First-principles data

## Sc3PdSi3 (C2/m)
r2SCAN results
bulk resistivity times mean free path along the axis where the product is largest: 34.5 ×10⁻¹⁶ Ω m²

## Zn2InSbO6 (R3)
HSE06 results
calculated direct band gap: 3.09 eV
calculated band gap in the presence of spin-orbit coupling: 3.08 eV
calculated spin-orbit-corrected direct band-gap energy: 3.08 eV

## Ba4Sb2O (I4mm)
r²SCAN+rVV10 shifted to the HSE06 gap results
n_⊥c (λ = 589 nm): 3.21
refractive index n_c at 589 nm: 3.79

## BaCu2F8 (I422)
r2SCAN results
5p orbital population per Ba atom (occupied states): 5.9
VBM-referenced center of mass of the occupied Ba 5p partial DOS: -8.79 eV
3d orbital population per Cu atom (occupied states): 8.8
VBM-referenced center of mass of the occupied Cu 3d partial DOS: -2.06 eV
2p orbital population per F atom (occupied states): 5.6
VBM-referenced center of mass of the occupied F 2p partial DOS: -1.98 eV